First-principles data

We ran CCSD(T)//ωB97X-D3(BJ) on the Al(OH2)⁻/AlH(OH2) DEA channel (gas phase, H atom loss with anion rearrangement) (remark: not checked against measurements; a structure keeps a stray imaginary mode) and found that its thermochemical threshold Eth(0 K) is 0.27 eV.
When the gas-phase ion-pair formation e⁻ + GaHEt2 → GaEt2⁺ + H⁻ + e⁻ is calculated with PBE0-D3(BJ)//ωB97X-D3(BJ) (remark: not checked against measurements), the thermochemical threshold Eth(0 K) is 8.42 eV.
We ran PBE0-D3(BJ)//ωB97X-D3(BJ) on the gas-phase dissociative electron attachment e⁻ + GeMe2Br2 → GeMeBr2⁻ + CH3 (remark: not checked against measurements) and found that its thermochemical threshold Eth(0 K) is 0.32 eV.
When the gas-phase dissociative ionization e⁻ + AlCl(NEt2) → Al(NEt2) + Cl⁺ + 2 e⁻ is calculated with B2GP-PLYP-D3(BJ)//ωB97X-D3(BJ) (remark: not checked against measurements), the thermochemical threshold Eth(0 K) is 16.24 eV.
We ran PBE0-D3(BJ)//ωB97X-D3(BJ) on dissociative electron attachment to gas-phase FeF(CO) yielding F⁻ and Fe(CO) (remark: not checked against measurements; a ground state's spin is unsure) and found that its thermochemical threshold Eth(0 K) is 2.36 eV.
We ran r2SCAN-D4//ωB97X-D3(BJ) on the gas-phase dissociative electron attachment e⁻ + GeH2Et → GeHEt + H⁻ (remark: not checked against measurements) and found that its thermochemical threshold Eth(0 K) is 1.85 eV.
When the gas-phase dissociative electron attachment e⁻ + CoCl2(py) → CoCl2⁻ + pyridine (py: pyridine) is calculated with B2GP-PLYP-D3(BJ)//ωB97X-D3(BJ) (remark: not checked against measurements; spin-contaminated), the thermochemical threshold Eth(0 K) is -1.32 eV.
We ran ωB97M-V//ωB97X-D3(BJ) on the gas-phase ion-pair formation e⁻ + Si(SiMe3)F3 → SiF3⁻ + SiMe3⁺ + e⁻ (remark: not checked against measurements) and found that its thermochemical threshold Eth(0 K) is 7.34 eV.